According to r2SCAN+SOC, Fr2AsIBr4 [I4mm] has an atomic volume of 44 Å3/atom.
According to PBEsol+DMFT, τ-manganese aluminum (-1% [100] uniaxial strain) has a largest lasting magnetic moment of any d shell in the paramagnetic regime of 2.522 μB and an instantaneous d-shell moment (maximum over sites) of 2.938 μB.